First-principles data

Al at the Σ3 (112)[1-10] symmetric tilt grain boundary in fcc Ir, substituting for Ir 3.7 Å from the boundary plane, one solute atom per 0.72 nm² | r2SCAN (remark: this method missed its lab check) | segregation energy from a substitutional site in bulk Ir (negative if bound): -0.06 eV